Formula; Symmetry; System; Theory; Remark; Result
Li3Zn2SbO6; C2/m; W on Sb's site; r2SCAN with HSE06 band edges; -; "number of unpaired electrons in the +1 charge state 0.00; number of unpaired electrons in the 0 charge state 1; number of unpaired electrons in the -1 charge state 2"
Bi3TaO7; P-1; Cl on O's site, site 2i at 0.47 0.38 0.69, in the growth that favours it most; r2SCAN with HSE06 band edges; further charges may be stable; defect formation enthalpy with the Fermi energy at midgap 2.03 eV
HfZr₃Ga₂; No. 42; (001) slab, outermost layer 2 Zr, subsurface Hf and, on the other side, outermost layer Zr, subsurface 2 Ga; r²SCAN; -; "average surface energy 2.03 J/m²; average of the principal surface stresses (mean of both faces, tension positive) 1.5 N/m"
Zr₁₀Al₆O; No. 162; (101̄0) slab, outermost layer 2 Al, subsurface 2 Zr; r²SCAN; -; surface energy per unit area 1.77 J/m²